First-principles data

Crystal & System & Theory & a_iso(¹⁴N) [MHz] & Nitrogen-14 anisotropic hyperfine parameter (A∥ − a)/2 [MHz] & e²Qq/h (¹⁴N) [MHz] & η & Spin-up minus spin-down electron count in the atom's Voronoi cell [electrons] & PAW-sphere s spin population of the atom [electrons] \\
\hline
AlN (aluminum nitride) & iron replacing aluminum (Fe_Al), charge -1, spin 2, about Cs symmetry, nucleus: N with 3 Al at 1.84 to 1.85 Å and 1 Fe at 2.04 Å, 2.04 Å from the atom with the most spin, mean of 2 alike & hybrid DFT (HSE06) & 1.80 & 0.45 & -0.10 & 0.55 & 0.061 & 0.002 \\
GaN (gallium nitride) & pair made of magnesium replacing gallium and fluorine in an interstitial position (Mg_Ga–F_i), charge -1, spin 1/2, about Cs symmetry, nucleus: N with 3 Ga at 1.89 to 1.95 Å, with the most spin & hybrid DFT (HSE06) & 32.3 & 38.7 & 4.03 & 0.02 & 0.802 & 0.022 \\